Computed values

At the r2SCAN level, one H sitting in an O vacancy of amorphous In-Sn oxide having In:Sn = 9:1 (charge +1, as a hydroxyl whose O is bonded to Sn at 2.14 Å, In at 2.21 Å, In at 2.61 Å, with the next O 2.72 Å from H) (remark: a learned potential made the glass; this method's wavenumbers just missed their lab check) shows a harmonic O-H stretch wavenumber of 3444 cm-1, a O-H bond length of 0.976 Å and a Bader charge of H of 0.52 e.
At the r2SCAN level, a-In-Hf-Zn-O (In:Hf:Zn = 3:1:2) containing an H_i defect (charge -1, as a hydroxyl whose O is bonded to Zn at 2.09 Å, In at 2.16 Å, In at 2.19 Å, with the next O 1.58 Å from H) (remark: a learned potential made the glass; this method's wavenumbers just missed their lab check) shows a harmonic O-H stretch wavenumber of 2986 cm-1, a O-H bond length of 0.998 Å and a Bader charge of H of 0.62 e.
At the r2SCAN level, a-In-Ga-Mg-O (In:Ga:Mg = 1:1:1) containing an H_i defect (charge -1, as a hydroxyl whose O is bonded to Mg at 2.06 Å, In at 2.17 Å, In at 2.31 Å, with the next O 2.69 Å from H) (remark: a learned potential made the glass; this method's wavenumbers just missed their lab check) shows a harmonic O-H stretch wavenumber of 3344 cm-1, a O-H bond length of 0.979 Å and a Bader charge of H of 0.48 e.